Computed values

[RPA@r2SCAN] MgCaSr₂O₄ in I-4m2, no. 119 (remark: doubtful: the cell and its end members may not have kept one structure): ΔH_mix relative to SrCaO₂ (I41/amd) and SrMgO₂ (I41/amd) = 27.21 meV per atom